RuCp2 adsorbed on fluorinated anatase TiO2(001), with 4.7 terminal F per nm², associative (non-dissociative) adsorption at 0.78 nm⁻² by ωB97M-V//r²SCAN+rVV10 (remark: not checked against measurements; the real surface's reconstruction is left out) -> adsorption energy (negative if bound) -0.76 eV
bare TiO2-terminated tetragonal SrTiO3(001) after adsorption of 0.8 HCl per nm², A = 1.21 nm² per surface cell by r²SCAN+rVV10 (remark: from a provisional projection) -> mean ICOHP per H–O bond, added H with 1 O neighbours -9.45 eV, average H–O ICOBI of added H atoms coordinated to 1 O 0.78
reaction Ti(N(CH3)2)2Cl2* → Ti(N(CH3)2)2Cl* + Cl* on Al-terminated γ-TiAl(110) precovered with 3.7 CH3CH(CH2)CH3 per nm², lateral cell area: 1.37 nm² by harmonic transition-state theory on r²SCAN+rVV10//rev-vdW-DF2 (remark: the same calculation in rev-vdW-DF2 missed its lab check on clean surfaces' barriers; the surface itself rearranges; the energy of spin polarization is rev-vdW-DF2's; the layer rearranges into a higher form than its reference, and a lower one may exist; may include a further rebuilding of the surface; getting through the layer probably has a higher barrier; the slab's lower magnetic state isn't used; may be too fast, as any rise to the separated fragments isn't counted) -> log10(k_1/s⁻¹), forward step, T = 200 °C -10.3, log10(k_1/s⁻¹), forward step, T = 300 °C -7.1, log10(k_1/s⁻¹), forward step, T = 400 °C -4.8, log10 γ (reaction probability per gas-phase collision with the surface, no blocking by the layer, 300 °C) -20.4
free-standing (110) film of zinc blende GaN (F-43m) that is 10 cation layers thick, 2×2 slab supercell, top and bottom each binding 6 H2O per 57 Å² cell, (hkl) in the 4.5 × 4.5 × 4.5 Å setting by r²SCAN+rVV10 (remark: not checked against measurements; some molecules are loosely bound and turn easily; sensitive to the arrangement of H; the k-mesh can miss a band edge) -> ionization energy averaged over both surfaces 5.24 eV, electron affinity χ (two-surface average) 2.87 eV, calculated energy band gap (counting any surface states) 2.37 eV
zinc-blende SiGe (space group F-43m), cobalt-for-silicon substitution, an ordered alloy, charge -1, spin 1, about Cs symmetry, nucleus: Si with 4 Ge at 2.41 to 2.42 Å, 3.85 Å from the atom with the most spin, mean of 2 alike by HSE06 (remark: the isotropic part lacks core polarization) -> ²⁹Si principal hyperfine coupling constant (smallest in magnitude) 0.43 MHz, median-magnitude eigenvalue of A(²⁹Si) 0.80 MHz, largest-magnitude principal value of the ²⁹Si hyperfine tensor 5.34 MHz
TiSi2 (space group Fddd), In randomly substituted for Si, defect-to-lattice-site ratio 2.9:100, corresponding to 4% of the silicon positions by PBEsol -> density ρ 4.37 g/cc, volume dilatation referred to a perfect lattice of as many sites (uncertain by no less than 0.5 percentage points) 2.5 %
diffusion of the pair of substitutional Mn and a vacancy on Al sites in bulk CsCl-type IrAl by RPBE (remark: not checked against measurements) -> activation energy for migration 2.79 eV
the reaction Rh(hfac)(CO)2* → Rh(CO)2* + hfac* on Rh(111) precovered with 2.5 I per nm², 1.57 nm² cell, hfac: hexafluoroacetylacetonate by r²SCAN+rVV10//rev-vdW-DF2 (remark: this method puts whole depositions too far uphill; a ligand is bound by another atom than usual; the slab's lower magnetic state isn't used) -> energy of reaction with all species adsorbed separately -0.09 eV
cubic Y2O3 (space group Ia-3), F on O's site next to N on O's site, charge -1, spin 1/2, about C1 symmetry, nucleus: Y with 6 O at 2.24 to 2.38 Å, 3.82 Å from the atom with the most spin by HSE06 (remark: hardly checked against measurements for such a metal; this charge is never the stable one; the orbital term is left out, and may be large; the isotropic part lacks core polarization) -> isotropic hyperfine constant a of yttrium-89 -24.7 MHz, anisotropic ⁸⁹Y hyperfine parameter b (A∥ = a + 2b) -2.84 MHz
the transition state of the gas-phase silylation Ni(dmap)2 + SiH2Cl2 → Ni(SiHCl2)(dmap) + Hdmap, singlet path; Hdmap: 1-dimethylamino-2-propanol, dmap: 1-dimethylamino-2-propoxide by ωB97X-D3(BJ) (remark: spin-contaminated) -> breaking Ni–O bond length 1.96 angstrom, Mayer bond order of the breaking Ni–O bond 0.94, breaking H–Si bond length 2.94 angstrom, Mayer bond order of the breaking H–Si bond 0.00, forming Ni–Si bond length 3.69 angstrom, Ni–Si Mayer bond order (forming bond) 0.04
Ru(0001), with a quarter layer of O in hcp hollows (2×2), O atom (bonded to S) of intact adsorbed SO2, coverage 0.99 per nm² by r²SCAN ΔSCF on r²SCAN+rVV10 geometries (remark: not checked against measurements) -> O 1s BE shift (after adding the work function of the surface without adsorbates, reference: O attached to S in SO2 vapor) -4.62 eV, O 1s BE shift, initial-state part (adsorbate-free surface WF added, reference: O bonded to S in gas-phase SO2) -1.07 eV, O 1s BE shift due to final-state effects, referenced to O bound to S in SO2 vapor (WF of the adsorbate-free surface added to the BE) -3.55 eV
interstitial O near the interface of SiO2 on Si0.75Ge0.25(110) strained to Si, 0.6 Å into the Si0.75Ge0.25 from interface 1, bonded to 2 Si at charge 0 by HSE06 (remark: one site in one model) -> total spin magnetization in charge state 0 0.00 Bohr magnetons, closest-neighbor bond length of the O atom, to Si, charge state 0 1.605 angstrom, Q(O) from IAO analysis, charge state 0 -0.90 e
amorphous indium-zinc oxide (1:3 In:Zn), Zn atom (bonded to 4 O; 3.66 Å from the defect) (the lower in coupling of 2 such) at interstitial H (charge +1; as a hydroxyl; nearest metals Zn at 2.3 Å, Zn at 2.4 Å, Zn at 2.5 Å, Zn at 2.8 Å and In at 3.3 Å) by HSE06 on r²SCAN geometries (remark: such values missed their lab check; a learned potential made the glass; includes a lasting rearrangement of the glass) -> C_Q (e²qQ/h) of ⁶⁷Zn -28.2 MHz
amorphous In-Ga-Zn oxide (In:Ga:Zn = 5:1:3), Zn atom (neighbours O at 1.94, 1.96 and 1.97 Å; H at 1.64 Å; nearest metal Zn at 2.89 Å; 1.64 Å from the defect) at an O vacancy holding one H (charge -1; as H on metal; the missing O was bonded to 2 In and 2 Zn; nearest metals In at 1.6 Å, In at 2.0 Å, Zn at 2.1 Å, Zn at 3.2 Å and Zn at 3.5 Å) by HSE06 on r²SCAN geometries (remark: such values missed their lab check; a learned potential made the glass; metals trap two of the electrons, and in HSE06 such forms are almost never as stable as charge +1) -> C_Q (e²qQ/h) of ⁶⁷Zn 10.7 MHz, η_Q 0.26
amorphous In-Ga-Zn oxide (In:Ga:Zn = 1:3:2), O atom (bonded to 1 In, 1 Ga and 1 Zn; to 1 In and 2 Ga without the defect; 3.28 Å from the defect) at interstitial H (charge -1; as a hydroxyl; nearest metals Ga at 2.4 Å, Ga at 2.7 Å, Ga at 2.7 Å, Zn at 2.7 Å and Zn at 2.7 Å) by r²SCAN (remark: not checked against measurements; a learned potential made the glass; metals trap two of the electrons, and in HSE06 such forms are almost never as stable as charge +1; includes a lasting rearrangement of the glass; without the cell's charged background, about 0.2 eV higher per unit of positive charge; with the core hole its sign may differ) -> initial-state O 1s core-level shift (CLS) from the mean O binding energy in the defect-free film -0.45 eV, initial-state ΔBE(O 1s) vs. the same atom without the defect -0.78 eV
4H-SiC (space group P63mc), interstitial hydrogen atom neighboring a missing carbon atom, at the h site of C, total magnetic moment 0 μ_B for q = +3 and 1 μ_B for q = +2, metastable configuration for q = +3 by DD-r²SCAN (remark: one charge is never the lowest (negative U); such values missed their lab check) -> vertical emission energy for radiative electron capture at charge state +3 1.79 eV, vertical photoionization energy for electron emission from charge state +2 3.24 eV, photon energy of vertical emission on hole capture at charge +2, if radiative 0.26 eV, vertical optical ionization energy, hole to the valence band, initial charge state +3 1.71 eV
the reaction Al(dmap)* → Al* + dmap* on Al/Cu-terminated η2-CuAl(001) (axes b < c < a), dmap: 1-dimethylamino-2-propoxide by optB88-vdW//rev-vdW-DF2 (remark: this method puts whole depositions too far uphill) -> energy of reaction with all species adsorbed separately 0.20 eV
amorphous indium-gallium oxide (1:2 In:Ga), Ga atom (bonded to 4 O; 3.23 Å from the defect) at an O vacancy holding one H (charge +1; as H on metal; the missing O was bonded to 2 In and 2 Ga; nearest metals Ga at 1.9 Å, In at 2.1 Å, In at 2.3 Å, Ga at 2.5 Å and Ga at 3.7 Å) by HSE06 on r²SCAN geometries (remark: such values missed their lab check; a learned potential made the glass; the structure isn't a minimum in HSE06) -> quadrupole interaction constant C_Q of the ⁷¹Ga nucleus 13.5 MHz
bare TiN(100), ordered monolayer of the alkyne C12H5F17 (R-C≡CH → RCC* + ½ H2, R = 1H,1H,2H,2H-perfluorodecyl) by r²SCAN+rVV10 on rev-vdW-DF2 geometries (remark: this kind of calculation missed its lab check) -> SAM packing density with the lowest energy per adsorbate (2.8 vs 3.2 vs 3.74) 3.20 molecules/nm²
P42/nmc HfO2 with Se replacing 1.56% of the anions, σ = 0, Hf32O63Se supercell by HSE06 on r²SCAN+rVV10 geometries (remark: the same calculation in r2SCAN+rVV10 missed its lab check; the tetragonal cell is distorted, and is tetragonal only on average) -> relative energy with respect to the ferroelectric Pca2_1 phase 55.6 meV per formula unit
near-interface Al vacancy in Al2O3/Al0.25Ga0.75N(0001), 0.8 Å into the Al0.25Ga0.75N from interface 1, the Ga face, (0001), of Al0.25Ga0.75N against Al2O3, at a site bonded to 3 N + 1 O, Fermi level at the VBM of Al0.25Ga0.75N, against fcc Al by HISS (remark: one site in one model; a hybrid's energy for a metal is a doubtful reference; not checked against measurements) -> E_f (q = -1) 11.22 eV, E_f (q = -2) 13.60 eV, E_f (q = -3) 16.50 eV
AlN, magnesium-for-aluminum substitution neighboring a calcium-for-aluminum substitution, charge +1, spin 3/2, about Cs symmetry, nucleus: Al with 4 N at 1.86 to 1.90 Å, 5.24 Å from the atom with the most spin, mean of 2 alike by HSE06 (remark: a state with opposed spins is lower; the ground state is unsure; the isotropic part lacks core polarization) -> smallest-magnitude principal value of the ²⁷Al hyperfine tensor -8.58 MHz, intermediate-magnitude principal component of A(²⁷Al) -9.42 MHz, largest-magnitude principal component of A(²⁷Al) -9.59 MHz
N occupying a lattice site of Si with additional H near the interface between a film of Si4O5N2 and its Si(001) substrate, 2.1 Å on the silicon side of interface no. 1 by r²SCAN (remark: one site in one model; shallow levels aren't counted; the passivant doesn't stay bonded at the defect; includes a wider rearrangement of the stack) -> charge state of lowest formation energy over the whole Si band gap 0.00 e
amorphous Ga-Zn oxide (Ga:Zn = 1:5), Zn atom (bonded to 4 O at 1.95 to 2.03 Å), defect-free, quenched sample 7 by HSE06 on r²SCAN geometries (remark: such values missed their lab check; a learned potential made the glass) -> C_Q (e²qQ/h) of ⁶⁷Zn 11.8 MHz